First-principles data

- BaSrTi2O6 (BST50) [Fm-3m]: DFT (PBEsol) (remark: doubtful: the cell and its end members may not have kept one structure) ΔE_mix vs. I4/mcm SrTiO3 and I4/mcm BaTiO3 7.929 meV per atom